Computed values

1. SnNi2Hf2 [P42/mnm, no. 136], (100) surface, thickness t = 7.0 Å: r2SCAN average nearest-neighbor distance 2.559 Å, film thickness (nucleus to nucleus) 5.663 Å, closest atom–atom distance 2.481 Å
2. Ti2Mo2N3 [I4/mmm]: r2SCAN volume per atom 10.7 Å³/atom
3. Mn2Hg5, (100) film, about 10 Å thick: HSE06 electron work function 4.03 eV
4. Pt2SSe3 [P3m1, no. 156], neutral hydrogen in an interstitial position (H_i), 24-site supercell: r²SCAN+D3(BJ) maximum host-atom displacement 0.466 Å